Computed values

| Formula | Case | Method | Remark | Result |
|---|---|---|---|---|
| cubic indium(III) oxide | complex formed by Zn on the In site and Zr on the In site, charge 0, on the In site with 6 O at 2.18 Å and the In site with 6 O at 2.13 to 2.23 Å, atom: Zn with 6 O at 2.10 to 2.33 Å, part of the defect | PBEsol ΔSCF on r²SCAN geometries | such values missed their lab check, which had only other elements | core-level Zn 2p binding-energy shift (relative to Zn on In's site at charge -1) 0.48 eV |
| a-In–Ga–Zn–O with cation ratio In:Ga:Zn = 2:3:1 | Zn atom (neighbours O at 1.96, 2.03, 2.03 and 2.09 Å; nearest metal Zn at 2.71 Å; 3.99 Å from the defect) at an O vacancy (charge +2; the missing O was bonded to 1 In and 2 Ga; nearest metals In at 2.0 Å, Ga at 2.3 Å, Ga at 2.5 Å, Ga at 3.5 Å and Ga at 3.7 Å) | r²SCAN ΔSCF | not checked against measurements; a learned potential made the glass; includes a lasting rearrangement of the glass; without the cell's charged background, about 0.2 eV higher per unit of positive charge | core-level Zn 2p binding-energy shift (relative to its element's mean in the defect-free film) 0.90 eV |
| amorphous indium zinc oxide with an atomic In:Zn ratio of 1:5 | Zn atom (neighbours O at 1.91, 1.95, 1.98 and 2.02 Å; nearest metal Zn at 2.66 Å; 3.19 Å from the defect) at an O vacancy (charge +2; the missing O was bonded to 2 In and 2 Zn; nearest metals In at 2.2 Å, Zn at 2.2 Å, In at 2.4 Å, Zn at 2.5 Å and Zn at 3.2 Å) | HSE06 ΔSCF on r²SCAN geometries | not checked against measurements; a learned potential made the glass; the structure isn't a minimum in HSE06; without the cell's charged background, about 0.2 eV higher per unit of positive charge | core-level Zn 2p binding-energy shift (relative to its element's mean in the defect-free film) 0.12 eV |
| a-In–Ga–Zn–O with cation ratio In:Ga:Zn = 5:1:6 | Zn atom (with a share of the trapped electrons; neighbours O at 1.95, 1.96 and 2.05 Å; nearest metal Ga at 2.65 Å; 1.91 Å from the defect) at an O vacancy holding one H (charge -1; as H on metal; the missing O was bonded to 1 In, 1 Ga and 2 Zn; nearest metals Ga at 1.5 Å, Zn at 1.9 Å, In at 2.0 Å, Zn at 2.7 Å and Zn at 2.8 Å) | LAK ΔSCF on r²SCAN geometries | not checked against measurements; a learned potential made the glass; it may ionize in a larger cell; metals trap two of the electrons, and in HSE06 such forms are almost never as stable as charge +1; without the cell's charged background, about 0.2 eV higher per unit of positive charge | core-level Zn 2p binding-energy shift (relative to its element's mean in the defect-free film) 0.25 eV |
| a-In–Ga–Zn–O with cation ratio In:Ga:Zn = 3:1:1 | Zn atom (neighbours O at 1.90, 1.92 and 2.04 Å; H at 1.76 Å; nearest metal In at 3.03 Å; 1.71 Å from the defect) at an O vacancy holding one H (charge +1; as H on metal; the missing O was bonded to 2 In and 2 Zn; nearest metals Zn at 1.7 Å, Zn at 1.8 Å, In at 2.5 Å, In at 2.7 Å and Zn at 3.6 Å) | LAK ΔSCF on r²SCAN geometries | not checked against measurements; a learned potential made the glass; without the cell's charged background, about 0.2 eV higher per unit of positive charge | core-level Zn 2p binding-energy shift (relative to its element's mean in the defect-free film) 0.59 eV |
| a-In–Ga–Zn–O with cation ratio In:Ga:Zn = 1:3:2 | Zn atom (with a share of the trapped electrons; neighbours O at 1.94, 1.99 and 2.08 Å; nearest metal Zn at 2.43 Å; 4.3 Å from the defect) at an O vacancy holding one H (charge -1; as H on metal; the missing O was bonded to 2 Ga and 2 Zn; nearest metals Ga at 1.8 Å, Zn at 2.2 Å, Ga at 2.4 Å, Zn at 3.3 Å and Ga at 3.6 Å) | r²SCAN ΔSCF | not checked against measurements; a learned potential made the glass; metals trap two of the electrons, and in HSE06 such forms are almost never as stable as charge +1; without the cell's charged background, about 0.2 eV higher per unit of positive charge | core-level Zn 2p binding-energy shift (relative to its element's mean in the defect-free film) -0.26 eV |
| amorphous indium zinc oxide with an atomic In:Zn ratio of 1:1 | Zn atom (neighbours O at 1.85, 1.93 and 2.02 Å; H at 1.86 Å; nearest metal Zn at 2.84 Å; 1.86 Å from the defect) at an O vacancy holding one H (charge +1; as H on metal; the missing O was bonded to 1 In and 3 Zn; nearest metals In at 1.8 Å, Zn at 2.1 Å, Zn at 2.3 Å, Zn at 3.1 Å and Zn at 3.3 Å) | LAK ΔSCF on r²SCAN geometries | not checked against measurements; a learned potential made the glass; includes a lasting rearrangement of the glass; without the cell's charged background, about 0.2 eV higher per unit of positive charge | core-level Zn 2p binding-energy shift (relative to its element's mean in the defect-free film) 0.16 eV |
| a-In–Ga–Zn–O with cation ratio In:Ga:Zn = 1:1:2 | Zn atom (with a share of the trapped electrons; neighbours O at 1.96, 1.96 and 2.19 Å; nearest metal Ga at 2.51 Å; 1.58 Å from the defect) at an O vacancy holding one H (charge -1; as H on metal; the missing O was bonded to 1 Ga and 2 Zn; nearest metals Zn at 1.6 Å, Ga at 1.7 Å, Zn at 2.1 Å, Zn at 3.2 Å and Ga at 3.3 Å) | HSE06 ΔSCF on r²SCAN geometries | not checked against measurements; a learned potential made the glass; it may ionize in a larger cell; metals trap two of the electrons, and in HSE06 such forms are almost never as stable as charge +1; without the cell's charged background, about 0.2 eV higher per unit of positive charge | core-level Zn 2p binding-energy shift (relative to its element's mean in the defect-free film) -0.49 eV |